Simulation summary

Compound	Symmetry	Method	Electron effective mass m* [m_0]
Rb₃Ti₂Cl₉	Cmc2₁	r²SCAN+U+rVV10	5.80
La₁₅GdO₂₄	C2	r2SCAN meta-GGA	0.73
Rb₃Sb₂Br₉	P3̄m1	r²SCAN+rVV10	0.41
GdTa₇O₁₉	P6̄c2	r2SCAN meta-GGA	2.80
C₆H₁₃Cl₂CoN₅O₄	P1̄	r²SCAN+rVV10	14.00
Ba₃SrSi₂O₈	P3̄m1	r2SCAN meta-GGA	0.99
TbMoO₄F	P2₁/c	r2SCAN meta-GGA	3.70
Y2Se3	P21/m	r²SCAN+rVV10	0.79